First-principles data

amorphous InGaZnO4, O atom (neighbours Ga at 1.87 Å (which has 3 O), Ga at 1.91 Å (4 O), In at 2.21 Å (5 O); 1.79 Å from the defect) at an O vacancy holding one H (charge 0; as H on metal; the missing O was bonded to 3 In and 1 Ga; nearest metals Ga at 1.7 Å, In at 2.0 Å, In at 2.3 Å, In at 2.5 Å and Ga at 3.4 Å) by LAK on r2SCAN geometries (remark: a learned potential made the glass; this form is never the stable one in HSE06) => atomic s spin population ρ_s in the PAW sphere 0.008 electrons, l = 1 projected spin population in the atom's PAW augmentation sphere 0.050 electrons